{"formula": "tetragonal WSi2", "sg": "I4/mmm", "case": "vacancy-mediated migration of Mg, on Si's site, paired with a vacancy of Si", "xc": "optB86b-vdW on r2SCAN geometries", "remark": "not checked against measurements; activation energies built on it missed their lab check", "Em in the (001) plane [eV]": 0.69, "upper bound on the migration barrier for three-dimensional diffusion [eV]": 1.98, "peak energy of the highest impurity–vacancy exchange step, measured from the most strongly bound impurity–vacancy pair [eV]": 0.39}
{"formula": "hexagonal WC", "sg": "P-6m2", "case": "interstitial Ag (Ag_i) diffusion", "xc": "optB86b-vdW on r2SCAN geometries", "remark": "not checked against measurements", "Em in the (001) plane [eV]": 1.74, "upper bound on the migration barrier for three-dimensional diffusion [eV]": 3.92, "solution energy at the highest saddle point, relative to bulk Ag [eV]": 15.07, "ΔE (true interstitial − most stable form, on a host atom's site) [eV]": 0.25, "interstitial migration energy Em along a path that never takes a substitutional site [eV]": 4.04}
{"formula": "VN", "sg": "P-6m2", "case": "Cu migration by the interstitial mechanism", "xc": "PBEsol on r2SCAN geometries", "remark": "not checked against measurements", "3D migration barrier [eV]": 3.16, "solution energy at the highest saddle point, relative to bulk Cu [eV]": 11.85}
{"formula": "alpha-Ti", "case": "diffusion of the Zn_Ti-V_Ti complex, path: the lowest for long-range travel within one plane", "xc": "RPBE", "E_mig [eV]": 0.72}
{"formula": "anatase TiO2", "sg": "I4_1/amd", "case": "interstitial H (H_i) diffusion, path: the lowest for long-range travel within one plane, charge +1", "xc": "r²SCAN", "remark": "not checked against measurements", "E_mig [eV]": 0.49}
{"formula": "TiN", "sg": "Fm-3m", "case": "Cu migration by the vacancy mechanism, on Ti's site, paired with a vacancy of Ti", "xc": "optB86b-vdW on r2SCAN geometries", "remark": "not checked against measurements; activation energies built on it missed their lab check", "3D migration barrier [eV]": 2.94, "peak energy of the highest impurity–vacancy exchange step, measured from the most strongly bound impurity–vacancy pair [eV]": 0.29}
{"formula": "zinc-blende SiGe", "case": "interstitial C (C_i) diffusion, an ordered alloy, path: the lowest for long-range travel, charge 0", "xc": "HSE", "remark": "not checked against measurements", "E_mig [eV]": 0.93, "activation volume for migration (positive when the barrier increases with pressure) [Å3]": -3.5, "minimum ∂Em/∂ε_biax over orientations, (001) plane, tensile strain positive [meV/%]": -91, "highest slope of migration energy vs. tensile biaxial strain in the (001) plane among hop orientations [meV/%]": 122, "smallest signed change in migration barrier per unit tensile strain over all orientations, uniaxial stress along [110] [meV/%]": -60, "maximum strain derivative of the migration barrier over orientations, uniaxial stress along [110] (tensile strain positive) [meV/%]": 105}
{"formula": "diffusion of the Al self-interstitial in bulk θ-CuAl2", "xc": "r2SCAN+rVV10", "remark": "the same calculation in r2SCAN missed its lab check; the defect's lowest form includes an antisite, and might come apart", "E_mig [eV]": 0.92}
{"formula": "cubic OsSi", "sg": "Pm-3m", "case": "Si vacancy (V_Si)", "xc": "r²SCAN", "remark": "this method missed its lab check on diffusion in compounds; uses lower magnetic states in which it wasn't relaxed", "E_mig [eV]": 2.03, "diffusion activation energy Q, E_f + Em, stoichiometric composition at 300 °C [eV]": 2.92}
{"formula": "Si vacancy on the Si termination of C40-phase TaSi2(10-11)", "case": "top atoms shifted to the lowest form found in the cut's own cell", "xc": "r²SCAN", "remark": "this method missed its lab check on pure metals' adatoms; its lowest form is 2 × Si vacancy plus Si adatom; a lower path may exist", "migration energy barrier in the [010] direction [eV]": 1.30, "activation energy Q for [010] diffusion, formation plus migration, at exact stoichiometry and 300 °C [eV]": 1.65, "energy barrier for migration parallel to [010] from the lowest metastable minimum on the path [eV]": 1.09, "diffusion barrier Em perpendicular to [010] [eV]": 1.43, "activation energy for diffusion perpendicular to [010] (formation + migration), stoichiometric crystal at 300 °C [eV]": 1.78, "ETS − E(lowest metastable state) on the migration path across [010] [eV]": 1.22}
{"formula": "cubic Al3Sc", "sg": "Pm-3m", "case": "vacancy-mediated migration of Zn, on Al's site, paired with a vacancy of Al", "xc": "optB86b-vdW on r2SCAN geometries", "remark": "not checked against measurements; activation energies built on it missed their lab check", "3D migration barrier [eV]": 0.95, "peak energy of the highest impurity–vacancy exchange step, measured from the most strongly bound impurity–vacancy pair [eV]": 0.80}
{"formula": "alpha-Al2O3", "sg": "R-3c", "case": "interstitial Be (Be_i) diffusion, path: the lowest for long-range travel, charge +2", "xc": "r²SCAN", "remark": "not checked against measurements", "E_mig [eV]": 1.69, "activation volume for migration (positive when the barrier increases with pressure) [Å3]": 4.2, "slope of migration energy vs. tensile biaxial strain in the (001) plane [meV/%]": -274, "smallest signed change in migration barrier per unit tensile strain over all orientations, uniaxial stress along [100] [meV/%]": -123, "maximum strain derivative of the migration barrier over orientations, uniaxial stress along [100] (tensile strain positive) [meV/%]": -44}
{"formula": "the Si vacancy on Si-terminated CsCl-type RuSi(111)", "case": "ideal cut, lowest-energy termination", "xc": "GGA-PBEsol", "remark": "the same calculation in r2SCAN missed its lab check on pure metals' adatoms; this ideal face wouldn't be stable in equilibrium", "energy barrier to migration [eV]": 0.69, "sum of formation and migration energies for diffusion, stoichiometric composition at 300 °C [eV]": 2.33}
{"formula": "monoclinic HfZrO4", "sg": "Pc", "case": "interstitial Pt (Pt_i) diffusion, an ordered alloy, path: the lowest for long-range travel along one line, charge +2", "xc": "GGA-PBEsol", "remark": "not checked against measurements", "E_mig [eV]": 2.16}
{"formula": "cubic ZrN", "sg": "Fm-3m", "case": "interstitial Ru (Ru_i) diffusion", "xc": "HSE06 on r2SCAN geometries", "remark": "not checked against measurements; a hybrid on so coarse a k-mesh is unreliable in a metal", "3D migration barrier [eV]": 0.19}
{"formula": "orthorhombic NiSi", "sg": "Pnma", "case": "vacancy-mediated migration of W, on Ni's site, paired with a vacancy of Ni, axes b < a < c", "xc": "RPBE on r2SCAN geometries", "remark": "not checked against measurements; activation energies built on it missed their lab check", "activation energy for migration in the [010] direction [eV]": 2.07, "upper bound on the migration barrier for three-dimensional diffusion [eV]": 2.30, "peak energy of the highest impurity–vacancy exchange step, measured from the most strongly bound impurity–vacancy pair [eV]": 2.07}